Computed values

| Crystal | Space group | Case | Method | Remark | Result |
|---|---|---|---|---|---|
| clean (10-10) surface of GaN | - | surface Ga atom (bonded to 3 N, and to C of the adsorbate; 0.1 Å above the adsorbate-free surface's top heavy atom) beside reacted AlMe2(OiPr) (split into C4H10AlO (on Ga and N) and CH3 (on Ga)), at a coverage of 1.01/nm² | HSE06 ΔSCF on r2SCAN+rVV10 geometries | its lab check passed, but had no case like this; its calibration, in a metal, may not carry over; other products may be lower | E_B(Ga 2p3/2) (adsorbate-free surface E_vac = 0, calibrated to one experimental line) 1121.46 eV |
| zinc-blende GaP | F-43m | N on P's site next to a vacancy of P, charge -1 | r2SCAN | - | QTAIM charge of a single P atom 4.8 Å away from the defect centre -0.79 e; QTAIM charge of a single P atom 4.9 Å away from the defect centre -0.79 e; QTAIM charge of a single P atom 5.0 Å away from the defect centre -0.81 e; QTAIM charge of a single P atom 5.1 Å away from the defect centre -0.80 e; QTAIM charge of a single P atom 5.2 Å away from the defect centre -0.80 e; QTAIM charge of a single P atom 5.7 Å away from the defect centre -0.81 e |